Calculated properties

formula, symmetry, system, theory, remark, result
Sc2AsS, R-3m, "(10-10) surface, 10.8 Å film", DFT-HSE06, -, vacuum work function 3.87 eV
PdNiSn2, P-3m1, "(10-10) surface, 13.9 Å film", vdW-DF3-opt1, -, vacuum work function 4.40 eV
LiF2H, R-3m, "neutral Li vacancy, 32-atom cell", DFT-r2SCAN, -, net spin magnetic moment per cell 1 μ_B; maximum local spin moment 0.135 μ_B
CoRh2Se2S2, Imma, -, BLYP, doubtful: it includes the strain energy of another functional's geometry, ΔEf -0.35 eV per atom
Sr7TaO8, I4/mmm, far pair, DFT-r2SCAN, doubtful: it includes the strain energy of another functional's geometry, E_int of the pair (< 0 for attraction) -1.861 eV
MoO2Cl2, Cc, -, DFT-HSE06, -, theoretical bandgap 3.14 eV
Rb3KC4O4, Amm2, -, SevenNet-0 (machine-learned potential), doubtful: the cell and its end members may not have kept one structure, mixing enthalpy with respect to I4/mmm KCO and I4/mmm RbCO 3.727 meV/atom
Hf3Si, I-4, -, DFT-r2SCAN, -, ΔEf -0.54 eV per atom